{"formula": "LiNi3", "sg": "Pm-3m", "xc": "r2SCAN", "a-axis length [Å]": 3.478, "ρ_calc [g/cm^3]": 7.226, "mean NN distance [Å]": 2.459, "Ni–neighbour distance averaged over the 12 closest atoms [Å]": 2.459}
{"formula": "Al2GaInN3P", "sg": "Pm", "xc": "PET-MAD-S 1.6 (machine-learned potential)", "cell volume per atom [A^3/atom]": 13.8}
{"formula": "Ta2MoW5", "sg": "P-4m2", "xc": "r2SCAN", "cell volume per atom [A^3/atom]": 16.3}
{"formula": "Ag2Al7", "sg": "P-31m", "xc": "r2SCAN", "remark": "doubtful", "density of states N(E) averaged over approximately EF ± 0.2 eV [states/eV per atom]": 0.288}
{"formula": "PtNb2S4Se2", "sg": "P3m1", "xc": "HSE06+D3(BJ)", "C33 [GPa]": 61.33, "C44 [GPa]": 28.80, "VRH Poisson's ratio": 0.224}
{"formula": "Ga2Al2InAs5", "sg": "Imm2", "xc": "r2SCAN+SOC", "CBM effective mass [m_0]": 0.08}
{"formula": "ZrMoSi2", "sg": "Pmc21", "xc": "PET-OMat-S (machine-learned potential)", "cell volume per atom [A^3/atom]": 15.9}
{"formula": "MgNaRbSe2", "sg": "I-4m2", "xc": "r2SCAN", "theoretical bandgap [eV]": 2.60}